Within r²SCAN, an O vacancy close to the SiO2/Al0.25Ga0.75N interface for the two polar orientations of Al0.25Ga0.75N (5.9 Å into the amorphous SiO2 from interface 1, the metal face, (0001), of Al0.25Ga0.75N against SiO2, total charge 0, reaction: among the atoms of Si-Si + H2, a step that breaks H-H and forms Si-H and Si-H) (remark: one path at one site in one model; a more direct path may be much lower; may include a change elsewhere in the stack; not checked against measurements) is found to have an energy at the top of the minimum-energy path relative to the unreacted neutral site and isolated H2 of 1.74 eV.